First-principles data

Crystal & Functional & Remark & Log10 of an upper bound on the high-pressure rate constant in s⁻¹ (200 °C) & Log10 of an upper bound on the high-pressure rate constant in s⁻¹ (300 °C) & Log10 of an upper bound on the high-pressure rate constant in s⁻¹ (400 °C) \\
\hline
the gas-phase reaction ReCp(CO)3 → ReCp(CO)2 + CO & a collision-limit estimate on CCSD(T)//PBE0-D3(BJ) & not checked against measurements & -12.8 & -7.4 & -3.7 \\
gas-phase reaction Zn(SiH3)Cl → ZnCl + SiH3 & a collision-limit estimate on r2SCAN-D4//PBE0-D3(BJ) & not checked against measurements & -13.6 & -8.1 & -4.3 \\
gas-phase reaction PdF2 → PdF + F & a collision-limit estimate on ωB97M-V//PBE0-D3(BJ) & not checked against measurements; spin-orbit coupling is treated only roughly; a ground state's spin is unsure & -14.2 & -8.8 & -5.0 \\
gas-phase reaction MoF3Cl2 → MoF2Cl2 + F & a collision-limit estimate on r2SCAN-D4//PBE0-D3(BJ) & not checked against measurements & -25.4 & -18.0 & -12.8 \\
gas-phase reaction Ta(NtBu)F3 → Ta(NtBu)F2 + F & a collision-limit estimate on ωB97M(2)//PBE0-D3(BJ) & not checked against measurements & -49.9 & -38.0 & -29.6 \\
gas-phase reaction Zr(NMe2)2(OH)2 → Zr(NMe2)2(OH) + OH & a collision-limit estimate on CCSD(T)//PBE0-D3(BJ) & not checked against measurements & -40.3 & -30.3 & -23.3 \\
gas-phase reaction IrCp(CO)(PEt3) → IrCp(CO) + PEt3 & a collision-limit estimate on CCSD(T)//PBE0-D3(BJ) & not checked against measurements; a ground state's spin is unsure & -15.1 & -8.8 & -4.5 \\
gas-phase reaction TiEt2 → TiEt + Et & a collision-limit estimate on PBE0-D3(BJ) & not checked against measurements; a ground state's spin is unsure & -6.2 & -1.7 & 1.4 \\
gas-phase reaction TiCp2(NEtMe)2 → TiCp2(NEtMe) + NEtMe & a collision-limit estimate on r2SCAN-D4//PBE0-D3(BJ) & not checked against measurements & 1.6 & 5.0 & 7.3 \\
gas-phase reaction La(SMe)3 → La(SMe)2 + SMe & a collision-limit estimate on ωB97M-V//PBE0-D3(BJ) & not checked against measurements & -22.8 & -15.4 & -10.2 \\
gas-phase reaction ScCp2(SiH3) → ScCp2 + SiH3 & a collision-limit estimate on PBE0-D3(BJ) & not checked against measurements & -8.3 & -3.7 & -0.6 \\
gas-phase reaction SiH2(C2H4) → SiH2 + C2H4 & a collision-limit estimate on ωB97M-V//PBE0-D3(BJ) & not checked against measurements & -2.7 & 0.9 & 3.4 \\
gas-phase reaction [Cu(OiPr)]2 → 2 Cu(OiPr) & a collision-limit estimate on r2SCAN-D4//PBE0-D3(BJ) & not checked against measurements & -7.6 & -2.9 & 0.4 \\
gas-phase reaction [Li(OH)]2 → 2 Li(OH) & a collision-limit estimate on ωB97M-V//PBE0-D3(BJ) & not checked against measurements & -10.9 & -6.0 & -2.6 \\
gas-phase reaction BiCl2(SH) → BiCl2 + SH & a collision-limit estimate on ωB97M-V//PBE0-D3(BJ) & not checked against measurements & -6.9 & -2.7 & 0.3 \\
gas-phase reaction BrF3 → BrF2 + F & a collision-limit estimate on ωB97M-V//PBE0-D3(BJ) & not checked against measurements & -8.6 & -4.1 & -1.0 \\